1. RuGeSi (space group P4/nmm), (100) surface, 10.2 Å film: MS2 N(E) within ~0.2 eV of EF 0.344 states/eV per atom